monoclinic Ba3In2Se6 (C2/c) / r²SCAN+rVV10 / elastic stiffness C44 14.1 GPa / elastic stiffness C55 18.6 GPa / elastic stiffness C66 12.2 GPa / elastic stiffness C15 1.5 GPa / elastic stiffness C25 -0.6 GPa / elastic stiffness C35 -1.0 GPa
monoclinic Nb2NiP (P21/m) / r2SCAN meta-GGA / elastic stiffness C44 152 GPa / elastic stiffness C55 116 GPa / elastic stiffness C66 123 GPa / elastic stiffness C15 -5.1 GPa / elastic stiffness C25 -6.7 GPa / elastic stiffness C35 28.1 GPa